crystal	theory	minimum V-Cl distance from the central atom to a ligand [Å]	r_max(V–Cl), central atom to ligand [Å]	V-O bond length (central atom to ligand) [Å]	intrinsic atomic orbital charge on the central V [e]	net Bader charge on the V center [e]
gaseous VCl3(OiPr)	PBE0-D3(BJ)	2.140	2.158	1.705	1.26	1.96